harmonic transition-state theory on RPBE//rev-vdW-DF2 gives Al(CH₃)₃* → Al(CH₃)₂* + CH₃* on Mo(110) precovered with 7.1 F atoms/nm² (1.12 nm² cell) (remark: the layer rearranges into a higher form than its reference, and a lower one may exist; no saddle, as the path falls straight to the products; may be too fast, as any rise to the separated fragments isn't counted) a decadic logarithm of the reactive sticking coefficient at 300 °C in the absence of blocking by the layer of -9.0.